Simulation summary

| formula | case | theory | remark | shortest O–Mg bond [Å] | maximum bond distance r_max(O–Mg) [Å] | distance from surface O to the bonded Mg atom of the adsorbate [Å] |
|---|---|---|---|---|---|---|
| hydroxyl-terminated MgO(111) with 13.1 bridging OH groups per square nanometer | surface O atom (bonded to 3 Mg, and to Mg of the adsorbate; level with the adsorbate-free surface's top heavy atom) beside the adsorbed product of the step O-Mg(C5H5)* + O3 → O-Mg(C5H5O3)* (earlier: MgCp2 binds at O-H and loses Cp as CpH), coverage 1.09 per nm² | r²SCAN+rVV10 | the product may have lower forms | 1.99 | 2.00 | 1.87 |